First-principles data

We ran LDA on cubic CoZn (Pm-3m, #221) and found that its net magnetic moment μ is 0.28 μB/atom. When monoclinic MoTaW2 (P2/m, #10) is calculated with SevenNet-0 (machine-learned potential) (remark: without LO-TO splitting), the highest phonon wavenumber at q = 0 (without LO–TO splitting) is 184 1/cm. When orthorhombic Nb3O8Ti (Cmmm, #65) is calculated with PBE, the maximum first-shell bond length around titanium is 2.036 Å. When Ca3BeF8 (Cmmm) is calculated with AM05, the electron effective mass is 0.62 m0.